When NbP2Se7 (space group Cccm) is calculated with r2SCAN+rVV10, the atomic volume is 27 A^3/atom.